Simulation summary

WSe2, sheet, on the lattice of WS2 | HSE06@PBE | calculated E_g^dir: 2.737 eV
YLuO3 in P63/mmc, -2.4% uniaxial strain along [0001] | MACE-MPA-0 (machine-learned potential) | V/N: 15 Å³/atom
Zn3S2Se in P3m1, at 3 GPa | PBEsol | V/N: 20 Å³/atom
Ni8GeSi7 in Pm, +1% biaxial strain in the (100) plane | PBEsol | N(E) within ~0.4 eV of E_F: 0.273 states/eV per atom | elastic strain energy: 2.262 meV atom⁻¹ | mean biaxial stress (tension positive): 2.966 GPa
rutile SnO2 in P4_2/mnm | LDA | lowest ω_opt(Γ) (< 0 if imaginary): 54.22 cm^-1
Mo3Al5 in Pmmm | PBEsol | N(E) within ~0.2 eV of E_F: 0.616 states/eV per atom
AlNbN2Br2 in Pm, -0.5% biaxial strain in the (100) plane | PBE+D3(BJ) | longest center-to-vertex distance in the N coordination polyhedron: 1.984 Å | strain perpendicular to the (100) plane: 0.310 %
Cd2ZnSeTe2 in Imm2 | LDA | m_e*: 0.06 mₑ